First-principles data

crystal	space group	method	formation energy per atom [eV atom⁻¹]
Ir3Cu	P-6m2	PBE	0.1
NiAl2	P-3m1	PBEsol	-0.3